First-principles data

V_Sr⁰ in a sheet of Sr₂CaI₆ (45-atom simulation cell) was studied in HSE06, where its calculated widest gap near the Fermi level equals 3.982 eV, its calculated gap between filled and empty levels equals 0.688 eV, its net spin moment of the cell equals 2 μB and its largest spin moment on one atom equals 0.468 μB.

Within DD-RSH-CAM, Na_Rb in RbKAgP in Amm2 (on 1 of 8 sublattice sites) is found to have a calculated widest gap near the Fermi level of 2.247 eV and a calculated gap between filled and empty levels of 2.247 eV.

Within r2SCAN+rVV10, K₁₆BC₁₅ in P2 (remark: doubtful) is found to have a calculated widest gap near the Fermi level of 1.676 eV.

Au_Hg in Mg₂CdHgSe₄ in I4̄2m (on 1 of 4 sublattice sites) was studied in HSE06, where its calculated widest gap near the Fermi level equals 1.265 eV, its calculated gap between filled and empty levels equals 0.000 eV and its largest spin moment on one atom equals 0.225 μB.